Computed values

Formula	Symmetry	System	Method	Strain energy per atom [meV per atom]	Uniaxial tensile stress (negative in compression) [GPa]
Cu$_2$CdSnO$_4$	P$\bar{3}$m1, No. 164	under uniaxial strain of -3% in the [1$\bar{1}$00] direction	SevenNet-l3i5 (machine-learned potential)	3.380	-2.321